DFT results

intermetallic YZrTiNi9 [R3m, no. 160]
functional: GGA-PBEsol
density of states within about 0.4 eV of the Fermi energy: 1.075 states/eV per atom